DFT results

1. SiGe (space group Cm), +2.25% shear strain between [001] and [010]: HSE06@PBE calculated bandgap 0.94 eV; vs experiment: Si0.5Ge0.5 (alloy, amorphous): optical gap = 1.43 eV (film, hydrogenated a-Si,Ge:H, about 50 at.% Ge, magnetron sputtered, Tauc plot)